Simulation summary

HSE predicts that a neutral sulfur vacancy (site 1 of 4) in MgZn<sub>7</sub>S<sub>4</sub>Se<sub>4</sub> (space group P3m1) (48-atom cell, chemical potentials of the pure elements) (remark: doubtful: it includes the strain energy of another functional's geometry) has a formation energy of 3.99 eV.
r2SCAN+rVV10 predicts that a neutral boron vacancy in Na<sub>3</sub>BS<sub>3</sub> (space group C2/c) (28-atom cell, chemical potentials of the pure elements) has a formation energy of 3.05 eV.
PET-OMat-S (machine-learned potential) predicts that neutral hafnium on the zirconium site in HfZrO<sub>2</sub>Se<sub>2</sub> (space group Pmm2) (24-atom cell, chemical potentials of the pure elements) has a formation energy of -0.10 eV.
HSE predicts that a neutral silver vacancy in Ag<sub>3</sub>PO<sub>4</sub> (space group R3c) (32-atom cell, chemical potentials of the pure elements) (remark: doubtful: it includes the strain energy of another functional's geometry) has a formation energy of 1.29 eV.